First-principles data

crystal; space group; case; method; remark; result; experiment
La3Tl2; P42/mnm; -; r²SCAN; the magnetic order is undecided; "site magnetic moment (max.) 0.45 Bohr magnetons; saturation magnetization 0.14 T; absolute spin polarisation at the Fermi level 46 %"; -
Li3Sr2CuSi2O8; P2; -; r²SCAN; -; "density 4.07 g/cc; signed distance to the hull of all other phases (positive above) 48 meV atom⁻¹; cohesive energy Ec 5.45 eV/atom"; -
iridarsenite (iridium diarsenide); -; -; r²SCAN; -; "density 10.73 g/cc; signed distance to the hull of all other phases (positive above) -116 meV atom⁻¹; cohesive energy Ec 4.83 eV/atom"; density 10.92 g/cm³ (iridarsenite)
Be4O7Te(21-30) slab; P63mc; -; r²SCAN; -; surface energy per unit area 1.82 J m⁻²; -
Al2C7N3Si8; P-4m2; -; r²SCAN; -; formation energy from the elements -0.56 eV/atom; -
Rb8Na3InAl4F24; Pm-3m; -; HSE06; -; calculated energy gap including spin-orbit interaction 5.10 eV; -
B2 RuGa; Pm-3m; -; r²SCAN+rVV10; -; total magnetic moment per atom 0.00 μB/atom; -
As10Cs3Ga13; R-3; -; r²SCAN+rVV10; -; "signed distance to the hull of all other phases (positive above) 28 meV atom⁻¹; cohesive energy Ec 3.20 eV/atom"; -
BaLa3Cu4O12; Im-3; (110) surface; r²SCAN; -; surface energy per unit area 1.22 J m⁻²; -
Cu8Y; Immm; -; r²SCAN; -; B0 132 GPa; -
Cs8Cu3Li5Te8(001) slab; P222; -; r²SCAN+rVV10; -; "semilocal EA 0.25 eV; E_vac − E_VBM (semilocal DFT) 1.73 eV"; -
GeS2 (germanium disulphide); I-42d; (110) slab; r²SCAN; -; ionization energy 6.70 eV; -
As2CaNi; Cmcm; -; r²SCAN; -; "shear modulus μ 31 GPa; elastic modulus (E) 83 GPa"; -
2H-MoSe2; P63/mmc; -; r²SCAN+rVV10; -; total magnetic moment per atom 0.00 μB/atom; -
Cs3GeTe3; C2/c; -; r²SCAN+rVV10; -; "density 4.65 g/cc; signed distance to the hull of all other phases (positive above) -66 meV atom⁻¹; cohesive energy Ec 3.00 eV/atom"; -
O6Si2W; C2/c; start: HSE06; spin-polarised G₀W₀@HSE06; -; onset of empty d states above EC in HSE06-based G0W0 0.00 eV; -